Calculated properties

Compound & Symmetry & Method & DOS within ~0.2 eV of EF [states/eV per atom] \\
\hline
TaAgCu & P4/nmm & optB88-vdW & 0.404 \\
Mg3Y4Sn & R-3m & N12-SX & 0.541 \\